First-principles data

DFT (PBE) predicts that Pt3Hg3In2 [#6] has a formation energy of -0.1 eV/atom.

r2SCAN meta-GGA gives Ta5NbN3 [Cm] a formation energy of -1.0 eV/atom.

PET-MAD-S 1.6 (machine-learned potential) predicts that an isolated sheet of Nb2MoS5Se has a formation energy of -1.1 eV/atom.

optB88-vdW gives YInGa2N4 [#160] (remark: doubtful: it includes the strain energy of another functional's geometry) a formation energy of -0.4 eV/atom.